At the DD-r2SCAN level, B on Mg's site next to Na on Mg's site in MgO (Fm-3m) (in its lowest form at each charge) (remark: not checked against measurements) shows a relaxation volume (charge +1, Fermi level at the valence band top) of 8.3 Å³ and a relaxation volume (charge +1, Fermi level at the conduction band bottom) of 18.7 Å³.
According to binary-encounter-Bethe (BEB) theory on G0W0 levels//ωB97X-D3(BJ), gaseous GeH2Br2 (name: dibromogermane) (remark: not checked against measurements) has an electron energy at the peak of the ionization cross section of 60 eV.